optB88-vdW predicts that Ba2MgPd (R3m, No. 160) has a formation enthalpy of -0.40 eV per atom.
N12 predicts that BaAl2Te4 (P4/nbm) has a formation enthalpy of -0.80 eV per atom.
DFT (LDA) predicts that ordered Cd0.5Hg0.5Sn0.5Ge0.5As2 (I-4, No. 82) has a formation enthalpy of 0.01 eV per atom.
DFT (PBEsol) predicts that ordered ScTa0.5Nb0.5Se4 (C2, No. 5) has a formation enthalpy of -0.99 eV per atom.
hybrid DFT (HSE06) gives MoTa2W3 (Amm2) (remark: doubtful: it includes the strain energy of another functional's geometry) a formation enthalpy of -0.13 eV per atom.
vdW-DF-cx predicts that LaRuIrP2 (I-4m2, No. 119) has a formation enthalpy of -1.02 eV per atom.
r2SCAN+rVV10 gives WCo2Ni (P4/mmm, No. 123) a formation enthalpy of 0.11 eV per atom.
MS-B86bl predicts that YScSn2 (Amm2, No. 38) has a formation enthalpy of -0.74 eV per atom.
vdW-DF3-opt1 predicts that K2CdSnS3Se (Cm, No. 8) has a formation enthalpy of -0.89 eV per atom.
MACE-MPA-0+D3(BJ) (machine-learned potential) predicts that ordered Cs0.5Rb0.5K0.75Na0.25S (Fmm2, No. 42) has a formation enthalpy of -1.15 eV per atom.
SevenNet-0+D3(BJ) (machine-learned potential) gives ordered Hf0.5Ti0.5Se2 (P2_1, No. 4) a formation enthalpy of -1.13 eV per atom.
revTPSS predicts that YIrH6 (R-3m, No. 166) has a formation enthalpy of -0.38 eV per atom.
hybrid DFT (HSE06) predicts that Sr2MgH6 (P-3m1, No. 164) has a formation enthalpy of -0.48 eV per atom.
hybrid DFT (HSE06) predicts that NbNiSi (P-62m, No. 189) (remark: doubtful: it includes the strain energy of another functional's geometry) has a formation enthalpy of -0.70 eV per atom.
hybrid DFT (HSE06) gives ordered In0.75Al0.25P0.25As0.75 (P3m1, No. 156) (remark: doubtful: it includes the strain energy of another functional's geometry) a formation enthalpy of -0.39 eV per atom.
DFT (PBEsol) gives Ag3UO4 (I4/mmm) a formation enthalpy of -1.30 eV per atom.